We ran r²SCAN+rVV10, for the best-conducting or the mean polarisation on I1 In1 Li1 (C2/m) and found that its first plasmon energy Ep (best-conducting or mean polarisation) is 3.59 eV.